Task: estimate the PBEsol result for InScAl2O6 (space group Imm2).
Answer: ΔHf -2.82 eV per atom